Simulation summary

formula; case; theory; remark; result
tetragonal WSi₂(001)/hexagonal Pr(0001); -; r2SCAN+rVV10; -; "work of interfacial separation 3.48 J/m2; minimum interfacial distance 2.89 Å; Φ(film) − Φ(substrate) 1.23 eV"
Mg0.3125Zn0.6875O/ZnO on ZnO(0001); -; HSE06 + SOC; -; "electron barrier from the first layer into the second layer -0.435 eV; calculated E_g(first layer) 3.149 eV; calculated E_g(second layer) 2.472 eV"
Rh(111) coating on GaPO₄(01−12); -; r2SCAN+rVV10 with HSE06 band edges; -; E_c − E_F at the interface 2.49 eV
a-Ta₀.₅Y₀.₅O₁.₂₂N₀.₅₂ gate dielectric on GaN; -; DFT (r2SCAN); a learned potential made the glass; "dielectric film density 6.876 g/cc; insulator's high-frequency relative permittivity ε_∞ 4.830"
Pd(111) coating on CaZrO₃(001); -; r2SCAN+rVV10 with HSE06 band edges; -; E_c − E_F at the interface 2.52 eV
Co in place of Ni at the interface of NiSi(001) on Si(001); 1.12×10¹⁴ per cm²; DFT (r2SCAN); "an idealized interface; this method failed its lab check"; "electron Schottky barrier height 0.64 eV; hole Schottky barrier height 0.14 eV"
orthorhombic GeS(100)/cubic BaF₂(111); -; r2SCAN+rVV10 with HSE06 band edges; -; "hole barrier from the film into the substrate 4.15 eV; electron barrier from the substrate into the film -3.00 eV"
tetragonal Ga₂AsP(112) [zincblende (110)]/tetragonal CuInS₂(110), coincidence cell 2; -; r2SCAN+rVV10; -; "work of separation (WoS) 1.55 J/m2; minimum distance across the interface 2.24 Å; interface dipole -0.07 eV"